First-principles data

GGA-PBEsol run on cubic In2S4Zn in Fd-3m, lattice parameters set to CdIn2S4 values finished: electron effective mass = 0.09 m₀
GGA-PBEsol run on C2HfSi in R3m (remark: doubtful) finished: electron effective mass = 0.46 m₀
WC run on fluorite CeO2 (remark: doubtful) finished: electron effective mass = 2.90 m₀
LDA run on AlBNP in P3m1 finished: electron effective mass = 0.42 m₀